Simulation summary

Compound & Space group & Theory & Bulk modulus B0 [GPa] & experimental value \\
\hline
Ga3P2As & Imm2, No. 44 & DFT-PBE & 71 & - \\
Sc5AlN6 & C2/m, No. 12 & PET-MAD-S 1.6 (machine-learned potential) & 206 & - \\
Nb6BiSb & Pm-3, No. 200 & PET-MAD-S 1.6 (machine-learned potential) & 148 & - \\
alpha-gallium(III) nitride & - & DFT (LDA) & 203 & bulk modulus 188 GPa (hexagonal) \\